Crystal	Space group	Method	Heat of formation [eV per atom]
K2AgInF6	R-3	r2SCAN meta-GGA	-2.6
Li5InTe4	I-42m	HSEsol	-0.9
Na3AlP2	Ibam	r²SCANh	-0.7
LiC6Br	P-6m2	r²SCAN+rVV10	-0.4
AcSbAs	Cmce	r²SCAN+rVV10	-1.2
SbAsO3	P21/c	r2SCAN meta-GGA	-1.3
SrIBr	Pbcm	r²SCAN+rVV10	-2.2
NiIrF6	R-3	r²SCAN+U	-1.9
W4MnB3	I4/mcm	r2SCAN meta-GGA	-0.4
In4SbAs3	P-43m	r²SCAN+rVV10	-0.3
RbMgSiSe3	Cm	r²SCAN+rVV10	-1.1
BaCuInSeS2	Cmcm	r²SCAN+rVV10	-1.2